Calculated properties

crystal  theory  remark  result
P_Se in free-standing monolayer 1T-PtSe2  r2SCAN+rVV10  a lower bound, as the guest's own compounds aren't counted; not checked against measurements  neutral formation energy, Pt-rich, with P from black P 0.39 eV; neutral formation energy, Se-rich, with P from black P 0.92 eV
Ge_P substitutional impurity in free-standing 2D black phosphorus (phosphorene)  rev-vdW-DF2  not checked against measurements  formation energy when neutral (from diamond-structure Ge and black P) 0.74 eV; formation energy when neutral (with P from the monolayer itself and the rest from the elements) 0.84 eV